r²SCAN predicts that the (100) surface of SnCuAg2Se4 in I-4, no. 82 (14.7 Å film) has a work function of 5.25 eV.

r2SCAN+D3(BJ) gives PbGaAlBr6 in R3, no. 146 a bulk modulus of 9 GPa.

HISS+SOC gives a V_S^× center (next to 2 Sn and 1 Ti) in a sheet of TaSn2TiS8 (36-atom cell) an electronic density of states near the Fermi level (within about 0.4 eV) of 0.088 states/eV per atom.

r²SCAN gives an Al_Si center in NiSi in Pmmn, no. 59 (12.5% Al) an electronic density of states near the Fermi level (within about 0.4 eV) of 0.200 states/eV per atom.

LDA gives Au3Ag2In2 in C2/m an electronic density of states near the Fermi level (within about 0.2 eV) of 0.313 states/eV per atom.

GGA-PBEsol predicts that a V_Pd^× center in Pd2Li in Fd-3m, no. 227 (24-atom cell) has an electronic density of states near the Fermi level (within about 0.4 eV) of 0.622 states/eV per atom.

r2SCAN+rVV10 gives Mn8Ta3Hf in P3m1, no. 156 (remark: doubtful: the cells may be in different spin or electronic states, so their differences needn't come from the stated change) an electronic density of states near the Fermi level (within about 0.4 eV) of 0.891 states/eV per atom and a spin polarization ratio near the Fermi energy of -2.98 %.

r²SCAN predicts that a neutral Cr vacancy in Ti3CrN4 in Pmmm (32-atom cell) has an electronic density of states near the Fermi level (within about 0.4 eV) of 0.374 states/eV per atom, a spin polarization ratio near the Fermi energy of -7.57 % and a largest local spin magnetic moment μ_spin of 2.456 Bohr magnetons.

r²SCAN gives AgPd2Sr5 in Fmmm, no. 69 an a of 11.66 angstrom, a b lattice parameter of 11.66 angstrom and a c-axis length of 15.55 angstrom.

HSE06 gives Sn4Ge4SeSTe6 in Pm, no. 6 (remark: doubtful: it includes the strain energy of another functional's geometry) an excess enthalpy over a mechanical mixture of R3m Sn2Ge2STe3 and R3m Sn2Ge2SeTe3 of -0.173 meV atom⁻¹.

r²SCAN predicts that the (001) surface of sanguite (CuKCl3) (8.6 Å film) (remark: not the ground state) has a magnetic moment per atom of 0.10 μB/atom.

r²SCAN predicts that ordered Sr0.25Ca0.75Pd in P4/mmm, no. 123 has an a of 5.036 angstrom, a c-axis length of 7.132 angstrom, a crystallographic density Dx of 5.816 g/cm^3, a ⟨dNN⟩ of 3.055 angstrom and a Pd–neighbour distance averaged over the 14 closest atoms of 3.291 angstrom.